Calculated properties

Q: What does PBEsol give for Ag₂Li₂SrP₂ (space group R3̄m, No. 166)?
A: The K_0 is 62 GPa.

Q: What does LDA give for Zn₅S₄Te (space group I4̄, No. 82)?
A: The K_0 is 79 GPa.

Q: What does HSE06 give for AuAg4 (space group I4/m)?
A: The K_0 is 98 GPa.

Task: estimate the PBEsol result for Zn₂SnSiP₄ (space group I4̄, No. 82).
Answer: K_0 82 GPa